Simulation summary

[r2SCAN] In3Ir2Sc3 in P-62m, hexagonal: formation energy = -0.75 eV/atom
[r2SCAN+rVV10] C11H15N3O6 in P-1, triclinic: formation energy = -0.34 eV/atom
[r2SCAN] IrN2Zr4 in Cmcm, orthorhombic: formation energy = -1.44 eV/atom
[r2SCAN+rVV10] RbHoSe2 in R-3m: formation energy = -2.04 eV/atom
[r2SCAN] FeHf6Sb2 in P-62m, hexagonal: formation energy = -0.44 eV/atom
[r2SCAN+rVV10] C3H11Br3InNSi in P21/c: formation energy = -0.45 eV/atom
[r2SCAN] CrNa4O5 in I4, tetragonal: formation energy = -1.82 eV/atom
[r2SCAN] Co2InLa5 in Immm, orthorhombic: formation energy = -0.10 eV/atom